Calculated properties

Calculations on ordered Mg0.2Hg0.8S0.2Te0.8 (I-4m2) (+1.5% biaxial strain in the (001) plane, other dimensions held) with r²SCAN yield a lowest optical phonon at the zone centre (negative if imaginary) of 12.64 cm⁻¹.